Calculated properties

We ran PBEsol on germanium replacing aluminum (Ge_Al) in chalcopyrite CuAlS₂ (1 of 8 replaced) and found that its substitutional energy is 2.71 eV.
When Sn substituting for Pt in Pt3Al (Pm-3m) (1 in 24) is calculated with r2SCAN, the substitutional energy is -0.29 eV.